Calculations on LaNi2SbAs (P4/nmm) with DFT (r2SCAN) yield a net magnetic moment μ of 0.00 μ_B/atom.